Simulation summary

Within r2SCAN meta-GGA, an O atom (bonded to 1 In, 1 Ga and 2 Zn; 2.84 Å from the defect) at an O vacancy holding one H (charge +1; as H on metal; the missing O was bonded to 1 In and 3 Zn; nearest metals Zn at 1.9 Å, Zn at 2.0 Å, In at 2.0 Å, Zn at 2.8 Å and Zn at 3.3 Å) in InGaZnO4 in the amorphous phase (remark: not checked against measurements; a learned potential made the glass; includes a lasting rearrangement of the glass; without the cell's charged background, about 0.2 eV higher per unit of positive charge; with the core hole its sign may differ) is found to have an initial-state contribution to the O 1s binding energy shift from the average over O atoms in the defect-free film of 0.27 eV and an initial-state O 1s core-level binding energy shift relative to the same atom in the defect-free structure of 0.10 eV.